With r2SCAN, we obtain for Al3ScN4 (Amm2, no. 38) (-2.4% uniaxial strain along [010]) a distance from Sc to its farthest first-shell neighbor of 2.051 Å and a strain averaged over the two transverse directions of 0.689 %.